{"compound": "an O vacancy with added H and F near the interface of amorphous SiO2 on amorphous InGaZnO4 (model 2)", "system": "0.5 Å into the amorphous InGaZnO4 from interface 1", "method": "HISS", "remark": "one site in one model; shallow levels aren't counted; includes a wider rearrangement of the stack", "stable defect charge from VBM to CBM of amorphous InGaZnO4 [e]": 2}
{"compound": "Al_Ga-H complex near the a-Al2O3/a-InGaZnO4 interface", "system": "z = 0.4 Å into amorphous InGaZnO4, with z = 0 at interface 1", "method": "HISS", "remark": "one site in one model; shallow levels aren't counted", "stable defect charge from VBM to CBM of amorphous InGaZnO4 [e]": 1}